First-principles data

With HSE06-D3(BJ)//r2SCAN+rVV10 with a ωB97M-V cluster correction, we obtain for the etch step (*O)3Si(OCH3) + HF(g) + H2O(g) → (*O)2SiF(OCH3) + *OH + H2O(g) (HF breaking the Si-O back bond, with H2O as the proton's relay) on α-cristobalite SiO2(101) with 4.9 single silanols per nm² (1.63 nm² cell) (remark: r2SCAN+rVV10 missed its lab check on barriers; the product is barely a minimum) a reverse barrier (from the adsorbed products) of 0.05 eV.